First-principles data

Within MS2, a sheet of In3GaSe4 (+4.8% uniaxial strain in its plane, at right angles to a shortest lattice vector) (remark: doubtful) is found to have a hole conductivity effective mass (directional harmonic mean) of 2.348 m0.

monoclinic CdSnO2 (P2_1/m) (at 2 GPa) was studied in DFT (PBE), where its hole conductivity effective mass (directional harmonic mean) equals 0.879 m0.

4H-germanium carbide (P6_3mc) was studied in DFT (r2SCAN), where its hole conductivity effective mass (directional harmonic mean) equals 0.434 m0.

Within DFT-LDA, rhombohedral WMoS4 (R3m) (-2.4% biaxial strain in the (0001) plane) is found to have a hole conductivity effective mass (directional harmonic mean) of 0.768 m0.

4H-zinc sulphide (P6_3mc) was studied in DFT-LDA, where its hole conductivity effective mass (directional harmonic mean) equals 0.387 m0. Experiment gives ZnS (phase not stated) a hole mass of 0.58 m_e.

Within DFT-LDA, orthorhombic HfZr2SiO8 (Amm2) (remark: doubtful) is found to have a hole conductivity effective mass (directional harmonic mean) of 2.323 m0.

trigonal ScInAlN3 (P3m1) was studied in DFT (PBEsol), where its hole conductivity effective mass (directional harmonic mean) equals 0.816 m0.

Within DFT (PBEsol), monoclinic YScAl2N4 (P2/m) is found to have a hole conductivity effective mass (directional harmonic mean) of 0.457 m0.

K5AgSe3 (P-62m) was studied in DFT (r2SCAN) (remark: doubtful), where its hole conductivity effective mass (directional harmonic mean) equals 4.374 m0.

A sheet of SnGeHf2O6 was studied in DFT (r2SCAN), where its hole conductivity effective mass (directional harmonic mean) equals 1.487 m0.

Within DFT (PBE), monoclinic Si5GeN8 (Pm) (+4.5% biaxial strain in the (001) plane, other dimensions held) is found to have a hole conductivity effective mass (directional harmonic mean) of 1.096 m0, a strain energy per atom of 66.80 meV/atom and a half-trace of the in-plane stress tensor (compression negative) of 19.99 GPa.

Within DFT (PBEsol), monoclinic Na5InSe2S2 (P2_1) (+1% uniaxial strain along [001], other dimensions held) is found to have a hole conductivity effective mass (directional harmonic mean) of 0.560 m0, a strain energy per atom of 0.155 meV/atom and a longitudinal stress in uniaxial tension (+) or compression (−) of 0.413 GPa.

Within r²SCAN+rVV10, hexagonal MoSSe (P-6m2) is found to have a hole conductivity effective mass (directional harmonic mean) of 0.743 m0.

Within DFT-LDA, orthorhombic LiCuZrS3 (Cmcm) (remark: doubtful) is found to have a hole conductivity effective mass (directional harmonic mean) of 0.475 m0.

Within DFT (PBEsol), rhombohedral Ga6InN7 (R-3m) (remark: doubtful) is found to have a hole conductivity effective mass (directional harmonic mean) of 0.637 m0.

Within GLLB-SC, Cd3Be3S5Se (P3m1) is found to have a hole conductivity effective mass (directional harmonic mean) of 0.657 m0.

Within DFT (PBEsol), trigonal Cd6S5Se (P3m1) is found to have a hole conductivity effective mass (directional harmonic mean) of 0.329 m0, an isotropic shear modulus μ (Hill approximation) of 17.26 GPa, a VRH-averaged elastic modulus E of 47.24 GPa, a single-crystal elastic constant C11 of 84.90 GPa and a single-crystal elastic constant C12 of 51.29 GPa.

Within RPBE, trigonal MgSiNSb (P3m1) (remark: doubtful: the gap is so narrow that the bands may be inverted) is found to have a hole conductivity effective mass (directional harmonic mean) of 0.208 m0.

tetragonal WTeO6 (P4mm) was studied in LDA+U (remark: doubtful), where its hole conductivity effective mass (directional harmonic mean) equals 1.393 m0.

Within DFT (r2SCAN), GaAlP2 (P3m1) is found to have a hole conductivity effective mass (directional harmonic mean) of 0.363 m0.

Within DFT (PBE), monoclinic Y2Sc2InN5 (C2/m) is found to have a hole conductivity effective mass (directional harmonic mean) of 0.526 m0.

orthorhombic BaSrHfSnO6 (Pmmm) was studied in DFT (PBE) (remark: doubtful), where its hole conductivity effective mass (directional harmonic mean) equals 1.177 m0.

trigonal BaNa2S2 (P-3m1) was studied in DFT-LDA, where its hole conductivity effective mass (directional harmonic mean) equals 0.916 m0, its isotropic shear modulus μ (Hill approximation) equals 23.38 GPa, its VRH-averaged elastic modulus E equals 59.27 GPa, its single-crystal elastic constant C11 equals 72.58 GPa and its single-crystal elastic constant C12 equals 25.99 GPa.

tetragonal InGaPAs (P-4m2) (+1.5% biaxial strain in the (001) plane, other dimensions held) was studied in DFT (PBEsol) (remark: doubtful: the gap is so narrow that the bands may be inverted), where its hole conductivity effective mass (directional harmonic mean) equals 0.048 m0.

hexagonal SrReH9 (P6_3/mmc) was studied in DFT (r2SCAN), where its hole conductivity effective mass (directional harmonic mean) equals 0.665 m0.

monoclinic KCu7O4 (C2/m) was studied in DFT (PBE) (remark: doubtful), where its hole conductivity effective mass (directional harmonic mean) equals 1.067 m0.

Within PW91, triclinic SnGeSi2O8 (P1) (+1.2% biaxial strain in the (001) plane) is found to have a hole conductivity effective mass (directional harmonic mean) of 3.133 m0.

Within DFT (PBE), monoclinic BaPbTi2O6 (Pm) is found to have a hole conductivity effective mass (directional harmonic mean) of 0.611 m0.

monoclinic W4SSe7 (Pm) (+0.5% biaxial strain in the (001) plane) was studied in GFN1-xTB (tight binding), where its hole conductivity effective mass (directional harmonic mean) equals 0.755 m0, its strain energy per atom equals 0.593 meV/atom and its half-trace of the in-plane stress tensor (compression negative) equals 1.022 GPa.

Within DFT (PBE), rhombohedral AlSc2In2N5 (R3m) is found to have a hole conductivity effective mass (directional harmonic mean) of 0.694 m0.

orthorhombic GeSiO4 (Pmn2_1) (+3% shear strain between [001] and [100]) was studied in DFT (r2SCAN), where its hole conductivity effective mass (directional harmonic mean) equals 1.287 m0, its strain energy per atom equals 4.669 meV/atom and its shearing stress equals 5.835 GPa.

Within DFT (PBE), cubic La2ScAlO6 (Fm-3m) (remark: doubtful) is found to have a hole conductivity effective mass (directional harmonic mean) of 1.013 m0.